Calculated properties

PBEsol predicts that Sc2AgAuAl2 in P3 (remark: doubtful) has a mixing energy relative to ScAuAl and ScAgAl in the P-62c structure of -0.709 meV per atom.